Calculated properties

The band of the bend of SiH bonded to two Ge and Si (one mode per cell) at the reacting site after the step SiH2* → SiH* + H* (bridging neighbouring atoms of two dimers in one row (Ge and Ge)) on otherwise clean Si(001)-2×1, with its top layer of Ge (2.4 nm² cell) was studied in DFT (PBEsol) (remark: not checked against measurements; the product may have lower forms; rough, from few k-points), where its absolute IR intensity A per cell (E ∥ surface, both directions summed) equals 450 km/mol.

The band of the torsion of OH bonded to Si (mixed with the Mo-C stretch of C bonded to Mo and O; one mode per cell) at the reacting site after the step Mo(CO)6 → Mo(CO)5* + CO on (101) surface of α-cristobalite SiO₂ with 4.9 Q³ silanols/nm² (1.6 nm² cell) was studied in rev-vdW-DF2 (remark: not checked against measurements; the product may have lower forms; less sure, as it couples to atoms that were held), where its absolute IR intensity A per cell (E-field perpendicular to the surface) equals 0.1 km/mol.

The band of the symmetric N-H stretch of weakly hydrogen-bonded NH2 bonded to Hf and Si (one mode per cell) at the reacting site before the step N-Hf(NH2)(NEtMe)2* + NH3 → N-Hf(NH2)2(NEtMe)* + HNEtMe (earlier: Hf(NEtMe)4 binds at N-H and loses NEtMe as HNEtMe, then NH3 replaces the grafted group's NEtMe with NH2, releasing HNEtMe) on β-Si₃N₄(0001) with surface densities of 6.0 nm⁻² for NH₂ and 6.0 nm⁻² for NH (1.5 nm² cell) was studied in DFT (PBEsol) (remark: not checked against measurements; rough, from few k-points), where its absolute IR intensity A per cell (E ∥ surface, both directions summed) equals 33 km/mol.

The band of the rock of CH3 bonded to C (mixed with the wag of CH2 bonded to C and Zn; the 2nd highest in wavenumber of 4 such; one mode per cell) at the reacting site before the step ZnEt* → Zn* + Et* (earlier: ZnEt2 dissociates at its bond to Et) on pristine Ru(0001) (1.0 nm² cell) was studied in r2SCAN+rVV10 (remark: not checked against measurements), where its absolute IR intensity A per cell (E-field perpendicular to the surface) equals 38 km/mol.